DFT results

r2SCAN+rVV10 predicts that Zr₅ZnSb₂ [I4/mcm] has a mean E_vac for a set of vacancies of 2.03 eV.